DFT results

Within PBEsol, tetragonal ZnMn₃La₂Ge₄ (P-4m2) is found to have a net magnetic moment μ of 0.73 μ_B/atom.